{"compound": "CoSeBr", "space_group": "C2/m", "system": "sheet, 3 layers", "method": "r²SCAN+rVV10", "CBM depth below vacuum [eV]": 4.73}